DFT results

Crystal & Symmetry & Case & Theory & Remark & Result & lab value \\
\hline
YPd$_{3}$S$_{4}$ & Pm$\bar{3}$n & Br substituting for S, 1 in 16 & r2SCAN & - & density of states within about 0.4 eV of the Fermi energy 0.285 states/eV per atom & - \\
Ta$_{2}$MoPt$_{5}$ & Cmmm & - & r2SCAN & - & a 7.855 Å; unit cell dimension b 8.134 Å; lattice constant c 3.913 Å; density ρ 19.04 g/cm3; average distance from each atom to its closest neighbor 2.763 Å; average distance between Mo and its 12 nearest neighbours 2.787 Å & - \\
Zr$_{3}$FeAl$_{3}$Si$_{2}$ & P$\bar{6}$2m & - & PET-OMat-S (machine-learned potential) & - & ΔH$_{f}$ -0.7 eV atom⁻¹ & - \\
FePd$_{2}$Ni$_{5}$ & I4/mmm & (100) slab, 7.3 Å film & PBEsol & - & density of states within about 0.2 eV of the Fermi energy 1.169 states/eV per atom; near-E$_{F}$ spin polarization -65.46 %; maximum atom-resolved spin moment 3.004 Bohr magnetons & - \\
PdSn & Pnma & (110) slab, 6.6 Å film & PBEsol & - & calculated VBM–CBM gap 0.0 eV & bulk PdSn (B31, Pnma): band gap = 0 eV (a metal, no gap) \\
Fe2PtPdNi2 & P4/mmm & (101) surface, 10.2 Å film & PBEsol & - & E$_{surf}$ 2.3 J/m^2 & - \\
TaRuCo$_{2}$ & I4/mmm & - & r2SCAN & without LO-TO splitting & highest optical phonon frequency at Γ 246 cm^-1 & - \\
RaS$_{2}$ & C2/c & As substituting for S, 1 in 16 & r2SCAN+rVV10 & - & total spin magnetic moment of the cell 1 Bohr magnetons; maximum atom-resolved spin moment 0.280 Bohr magnetons & - \\
Ta2Nb2HfC5 & C2/m & - & r2SCAN & - & density of states within about 0.4 eV of the Fermi energy 0.273 states/eV per atom & - \\
NbMo$_{3}$Al$_{4}$ & I4mm & - & r2SCAN+SOC & - & ΔH$_{f}$ -0.2 eV atom⁻¹ & - \\
La$_{7}$RuPt$_{4}$ & Cm & neutral La vacancy (site 1 of 7), 36-atom cell & r2SCAN & - & density of states within about 0.4 eV of the Fermi energy 0.740 states/eV per atom & - \\
CaCo2Si2N & I4/mmm & (100) surface, 3.7 Å film & r2SCAN+rVV10 & - & net spin moment 0.3 Bohr magnetons per atom & - \\
D022 NbAl3 & I4/mmm & Sn substituting for Al (site 1 of 2), 1 in 27 & r2SCAN & - & substitution energy 1.5 eV & - \\
TaRh2Ga & P4/mmm & - & r2SCAN & - & a 2.883 Å; lattice constant c 6.993 Å; density ρ 13.04 g/cm3; average distance from each atom to its closest neighbor 2.638 Å; shortest interatomic contact 2.589 Å & - \\
Ti3Cu2Al4 & C2/m & - & PET-OMAD-S (machine-learned potential) & without LO-TO splitting & highest optical phonon frequency at Γ 414 cm^-1 & - \\
HfSn4SSe9 & - & P substituting for Se (site 2 of 9) in a sheet, 1 in 18 & AM05 & doubtful & electron work function 5.8 eV & - \\